{"compound": "Sr2CoZnO2Se2", "space_group": "Cm", "system": "F substituting for O (next to 1 Zn), 1 in 8", "method": "HSE06", "remark": "doubtful: it includes the strain energy of another functional's geometry", "substitution energy E_sub [eV]": 0.04}
{"compound": "monoclinic Hg₂CdS₃", "space_group": "Cc, #9", "system": "(010) surface, t_film = 18.6 Å", "method": "PBEsol+D3(BJ)", "electron affinity χ [eV]": 5.11}
{"compound": "tetragonal Zn₂Rh₅Ti", "space_group": "I4/mmm, #139", "system": "(100) surface, t_film = 3.9 Å", "method": "LDA", "E_vac − E_F [eV]": 4.84}
{"compound": "triclinic CaGe₂O₅", "system": "bromine substitutional on oxygen (site 1 of 5), site fraction 1/20", "method": "r²SCAN", "substitution energy E_sub [eV]": 5.81}